Computed values

| Crystal | System | Functional | Kinetic energy of MoF along the surface normal at t = 117.69 fs [eV] | Kinetic energy of MoF along the surface normal at t = 142.1 fs [eV] | Kinetic energy of MoF along the surface normal at t = 168.25 fs [eV] | Kinetic energy of MoF along the surface normal at t = 204.14 fs [eV] | Kinetic energy of MoF along the surface normal at t = 249.91 fs [eV] |
|---|---|---|---|---|---|---|---|
| F-substituted monolayer MoS2 (2.9 F per nm² on S sites) | recoil ejection of MoF from the surface, 14.24 eV outward normal kick, whole MoF moiety with shared ligands, anchored by 5 Mo-S and 1 F-Mo bonds, Mo 1.53 Å below the highest atom, 1.40 nm² cell, 0 K, 1 trajectory | r2SCAN molecular dynamics | 2.94 | 2.19 | 1.44 | 0.92 | 0.63 |